First-principles data

crystal	symmetry	system	method	volume [A^3/atom]
Sn3Ge3S3Te2Se	Cm	-	PET-MAD-S 1.6 (machine-learned potential)	26.6
RuNdAsO	P4/nmm, tetragonal	-	PET-OMat-S (machine-learned potential)	17.7
Be4Li2NaKP4	C2/m, monoclinic	-	LC-ωPBE	16.1
AlInN2	P3m1, trigonal	uniaxial [0001] strain of -1.5%	PET-OMat-S (machine-learned potential)	13.2